Calculated properties

r²SCAN run on SrAu2Si in Cmcm finished: colour CIELAB (L*) = 71, colour CIELAB (a*) = 5, colour CIELAB (b*) = -1, colour CIELAB (C*) = 5
r²SCAN run on tetragonal LaSc₂Cu in P4/mmm, tetragonal finished: colour CIELAB (L*) = 84, colour CIELAB (a*) = -2, colour CIELAB (b*) = 3, colour CIELAB (C*) = 4
r²SCAN run on CaYPd4Ga2 in P-6m2 finished: colour CIELAB (L*) = 76, colour CIELAB (a*) = 9, colour CIELAB (b*) = 9, colour CIELAB (C*) = 13
r²SCAN run on CaMg12 in I4/mmm finished: colour CIELAB (L*) = 94, colour CIELAB (a*) = 0.00, colour CIELAB (b*) = -1, colour CIELAB (C*) = 1